DFT results

We ran r²SCAN on the tetragonal Ti<sub>4</sub>TaN<sub>4</sub> (001) surface (I4/m, #87) and found that its adsorption energy of whole H2 in r2SCAN is -0.13 eV.
We ran r2SCAN+rVV10 on Tb2PdGe2 (C2/m) (remark: 4f moments left out) and found that its largest atomic moment is 0.14 μB, its magnetisation is 0.06 T and its size of the spin polarisation at Fermi level is 42 %.
We ran r²SCAN on monoclinic La<sub>2</sub>GaN<sub>3</sub> (C2/c, #15) and found that its energy of formation is -1.3 eV per atom.
When tetragonal Rb<sub>2</sub>MgCl<sub>4</sub> (I4/mmm, #139) is calculated with HSE, the calculated band gap is 6.2 eV.